Calculated properties

| formula | case | functional | remark | result |
|---|---|---|---|---|
| the reaction AlH(CH3)2* → Al(CH3)2* + H* on Al/Rh-terminated RhAl(110) | - | rev-vdW-DF2 | - | Al-H separation at the saddle point for the dissociating bond 2.67 Å; transition-state imaginary-mode wavenumber with immobile slab atoms, sign dropped 327 cm⁻¹; q$_{Bader}$(ads) at the TS 0.32 e; change in forward activation energy on including zero-point energy -0.05 eV |
| the reaction AlH(N(CH3)2)* → Al(N(CH3)2)* + H* on W(110) | - | rev-vdW-DF2 | - | Al-H separation at the saddle point for the dissociating bond 2.04 Å; transition-state imaginary-mode wavenumber with immobile slab atoms, sign dropped 471 cm⁻¹; q$_{Bader}$(ads) at the TS 0.11 e; change in forward activation energy on including zero-point energy -0.04 eV |
| AlH(N(CH$_3$)$_2$)* → Al(N(CH$_3$)$_2$)* + H* on the Al/Sc-terminated Al$_3$Sc(111) surface | - | rev-vdW-DF2 | - | Al-H separation at the saddle point for the dissociating bond 2.43 Å; transition-state imaginary-mode wavenumber with immobile slab atoms, sign dropped 323 cm⁻¹; q$_{Bader}$(ads) at the TS -0.84 e; change in forward activation energy on including zero-point energy -0.05 eV |
| AlH(N(CH$_3$)$_3$)* → Al(N(CH$_3$)$_3$)* + H* on the Al/Ir-terminated IrAl(110) surface | - | rev-vdW-DF2 | - | Al-H separation at the saddle point for the dissociating bond 2.85 Å; transition-state imaginary-mode wavenumber with immobile slab atoms, sign dropped 385 cm⁻¹; q$_{Bader}$(ads) at the TS 1.57 e; change in forward activation energy on including zero-point energy -0.05 eV |
| *AlHCl2 → *AlCl2 + *H over Rh(111) | - | rev-vdW-DF2 | - | Al-H separation at the saddle point for the dissociating bond 2.30 Å; transition-state imaginary-mode wavenumber with immobile slab atoms, sign dropped 321 cm⁻¹; q$_{Bader}$(ads) at the TS 0.58 e |
| AlH(CH$_3$)$_2$Br(ads) → Al(CH$_3$)$_2$Br(ads) + H(ads) on Al-terminated Al$_3$Ta(110) | - | rev-vdW-DF2 | - | Al-H separation at the saddle point for the dissociating bond 2.15 Å; transition-state imaginary-mode wavenumber with immobile slab atoms, sign dropped 67 cm⁻¹; q$_{Bader}$(ads) at the TS -1.46 e; change in forward activation energy on including zero-point energy -0.04 eV |
| the reaction AlH2(dmap)* → AlH(dmap)* + H* on Al/Ni-terminated NiAl(110) | dmap: 1-dimethylamino-2-propoxide | rev-vdW-DF2 | - | Al-H separation at the saddle point for the dissociating bond 2.40 Å; transition-state imaginary-mode wavenumber with immobile slab atoms, sign dropped 120 cm⁻¹; q$_{Bader}$(ads) at the TS -0.01 e; change in forward activation energy on including zero-point energy -0.03 eV |
| AlH$_2$(CH$_3$)* → AlH(CH$_3$)* + H* on the Al-terminated θ-CuAl$_2$(001) surface | - | rev-vdW-DF2 | - | Al-H separation at the saddle point for the dissociating bond 2.39 Å; transition-state imaginary-mode wavenumber with immobile slab atoms, sign dropped 113 cm⁻¹; q$_{Bader}$(ads) at the TS -1.00 e; change in forward activation energy on including zero-point energy -0.05 eV |
| reaction AlH$_3$(a) → AlH$_2$(a) + H(a) on Al-terminated γ-TiAl(110) | - | rev-vdW-DF2 | - | Al-H separation at the saddle point for the dissociating bond 2.22 Å; transition-state imaginary-mode wavenumber with immobile slab atoms, sign dropped 66 cm⁻¹; q$_{Bader}$(ads) at the TS -1.36 e; change in forward activation energy on including zero-point energy -0.01 eV |
| reaction AlH3(N(CH3)3)* → AlH2(N(CH3)3)* + H* on Ir(111) precovered with 11.6 F per nm² | in-plane cell area 1.03 nm² | rev-vdW-DF2 | the saddle has no imaginary mode on a rigid slab | Al-H separation at the saddle point for the dissociating bond 1.94 Å; q$_{Bader}$(ads) at the TS 1.75 e; change in forward activation energy on including zero-point energy -0.01 eV |
| AlHF$_2$(ads) → AlF$_2$(ads) + H(ads) on Al-terminated RuAl(100) | - | rev-vdW-DF2 | - | Al-H separation at the saddle point for the dissociating bond 3.27 Å; transition-state imaginary-mode wavenumber with immobile slab atoms, sign dropped 178 cm⁻¹; q$_{Bader}$(ads) at the TS -1.52 e; change in forward activation energy on including zero-point energy -0.08 eV |
| AlH$_2$F(ads) → AlHF(ads) + H(ads) on the Ru(0001) surface | - | rev-vdW-DF2 | - | Al-H separation at the saddle point for the dissociating bond 2.48 Å; transition-state imaginary-mode wavenumber with immobile slab atoms, sign dropped 415 cm⁻¹; q$_{Bader}$(ads) at the TS 0.59 e |